Calculated properties

According to r2SCAN, with faces that a learned potential relaxed and DFT didn't, Hf$_2$Te (space group P6$_3$/mmc, #194) (face: (0 0 1)) has a formation energy of a 5 nm particle, from slabs that a learned potential relaxed and DFT didn't of -0.226 eV per atom.